DFT results

Q: What does r2SCAN+rVV10 give for matlockite-type CaHBr?
A: The electron DOS mass is 0.89 m0, the minimum directional electron effective mass is 0.55 m0, the m*_e along the heaviest axis is 2.68 m0, the interband spacing to the next-higher band at the electron band edge is 0.70 eV, the valence-band DOS effective mass is 1.46 m0 and the hole effective mass in the lightest direction is 0.47 m0.

Q: What does r2SCAN meta-GGA give for CsScMo2O8 [P-3m1, No. 164]?
A: The density is 3.46 g/cm³, the signed distance to the hull of all other phases (positive above) is -27 meV per atom and the atomization energy per atom is 5.82 eV per atom.